DFT results

Ti2CSn MAX phase
functional: PET-MAD-S 1.6 (machine-learned potential)
volume: 15.0 Å³ per atom

Zn2STe [Cm]
functional: PBEsol
volume: 23.4 Å³ per atom

iron nickel boride FeNiB [Ima2], +3.6% isotropic strain within the (001) plane
functional: PBEsol
volume: 9.0 Å³ per atom

G-phase Ni16Sc6Ge7
functional: PBE
volume: 13.6 Å³ per atom

scandium lead niobium oxide ScPb2NbO6 [Amm2]
functional: TPSS
volume: 14.1 Å³ per atom

zirconium titanium palladium silicide ZrTiPd2Si4 [Pm]
functional: PET-OMAD-S (machine-learned potential)
volume: 15.4 Å³ per atom

Ga6N5P [P3m1]
functional: PBE+D3(BJ)
volume: 12.9 Å³ per atom

lanthanum yttrium aluminum oxide La2YAl3O9 [Cmmm], +1.2% isotropic strain within the (001) plane
functional: PBE
volume: 11.0 Å³ per atom